## AuAg9In2 [P4/mmm]
WC results
remark: doubtful
density of states within about 0.4 eV of the Fermi level: 0.262 states/eV per atom

## Co3Ir6Ag2Cu [Pm]
DFT-PBEsol results
magnetic moment: 0.41 μB per atom

## ordered Sc0.6Al0.2In0.2N [Cm]
DFT-r2SCAN results
density: 5.173 g/cm³
mean distance to the nearest neighbour: 2.143 Å
lattice constant a: 9.950 Å
lattice constant b: 4.495 Å
lattice constant c: 7.003 Å
β of the conventional cell: 134.7 °

## YB4 [P4/mbm], (100) surface, 7.0 Å film
DFT-r2SCAN results
work function: 3.71 eV
lab value: YB4 (phase not stated): work function = 3.45 eV (1890 K, effective work function, approximate, thermionic emission)